[DFT-HSE06] Ba₄Ti₃O₁₀ [Fmm2], phosphorus atom occupying an oxygen lattice site (site 2 of 4), 1 in 20 (remark: doubtful: it includes the strain energy of another functional's geometry): substitution energy = 5.15 eV
[DFT-r2SCAN] Ti6PdIn [Pm-3], Pt substituting for Pd, 1 in 4: substitution energy = -1.39 eV
[DFT-r2SCAN] Ag₃CuIn₄Te₈ [P-4], antimony atom occupying a tellurium lattice site (next to 1 Ag, 1 Cu and 2 In), 1 in 16: substitution energy = 1.07 eV
[DFT-r2SCAN] Pt₂In₃ [P-3m1], yttrium atom occupying an indium lattice site (11-fold site), 1 in 18 (remark: doubtful): substitution energy = -1.50 eV
[DFT-PBEsol] Mg₂Cd₅STe₆ [Cm], selenium atom occupying a tellurium lattice site (site 5 of 6), 1 in 12: substitution energy = -0.43 eV
[DFT-r2SCAN] Cd₄Zn₃S₄Se₃ [R3m], phosphorus atom occupying a sulfur lattice site (site 3 of 4), 1 in 12: substitution energy = 2.63 eV
[DFT-HSE06] Ti₃FeN [Cmcm], phosphorus atom occupying a nitrogen lattice site, 1 in 6: substitution energy = 3.03 eV
[WC] B20 cobalt monosilicide [P2₁3], tungsten atom occupying a cobalt lattice site, 1 in 16 (remark: doubtful: it includes the strain energy of another functional's geometry): substitution energy = 2.64 eV
[DFT-r2SCAN] LiSb₃O₈ [P2₁/c], magnesium atom occupying a lithium lattice site, 1 in 4: substitution energy = -1.37 eV
[DFT-PBEsol] V3MnIr4 [Cmmm], Ni substituting for Ir (site 2 of 2), 1 in 16: substitution energy = 0.55 eV
[MACE-MPA-0 (machine-learned potential)] Ba₂Ag [P31m], cadmium atom occupying a silver lattice site (site 1 of 2), 1 in 9: substitution energy = -0.12 eV
[DFT-r2SCAN] Pb₃O₄ (red lead) [Pbam], bismuth atom occupying a lead lattice site (site 1 of 2), 1 in 12: substitution energy = 0.32 eV
[PET-OMAD-S (machine-learned potential)] VWSi₄ [P4/mmm], germanium atom occupying a silicon lattice site (next to 5 Si, 1 V and 4 W), 1 in 16: substitution energy = 0.72 eV
[DFT-r2SCAN] Sc₂InN₃ [P2/m], germanium atom occupying an indium lattice site, 1 in 4: substitution energy = 1.45 eV
[DFT-HSE06] In₃GaPSb₃ [P1], tin atom occupying a phosphorus lattice site, 1 in 4: substitution energy = 1.31 eV
[r²SCAN-L] LaCoNiAs₂ [Cmme], silicon atom occupying an arsenic lattice site (4-fold site), 1 in 12 (remark: doubtful: it includes the strain energy of another functional's geometry): substitution energy = 0.26 eV
[DFT-r2SCAN] RhCo3N [Pm-3m], O substituting for N, 1 in 8: substitution energy = -0.83 eV
[SevenNet-0 (machine-learned potential)] NaCrSe₂ [P-3m1], manganese atom occupying a chromium lattice site, 1 in 9: substitution energy = 0.47 eV
[optB88-vdW] rhombohedral antimony telluride, gallium atom occupying an antimony lattice site, 1 in 14 (remark: doubtful: it includes the strain energy of another functional's geometry): substitution energy = 0.06 eV
[PET-MAD-S 1.6 (machine-learned potential)] Hf3Zn3N [Fd-3m], Ag substituting for Zn (6-fold site), 1 in 12: substitution energy = 0.38 eV
[DFT-HSE06] Ga₅Al₃N₆P₂ [Cm], tin atom occupying a phosphorus lattice site (next to 3 Al and 1 Ga), 1 in 4 (remark: doubtful: it includes the strain energy of another functional's geometry): substitution energy = 4.76 eV
[DFT (LDA)] Sc₂GaAl₂N₅ [R3m], cadmium atom occupying an aluminum lattice site (site 2 of 2), 1 in 8 (remark: doubtful: it includes the strain energy of another functional's geometry): substitution energy = 6.15 eV
[DFT-PBEsol] HfTi4NbN6 [P4mm], Pb substituting for Hf, 1 in 4: substitution energy = 7.46 eV
[rVV10] AuSe₆Br₂ [P-1], iodine atom occupying a bromine lattice site, 1 in 6: substitution energy = 0.09 eV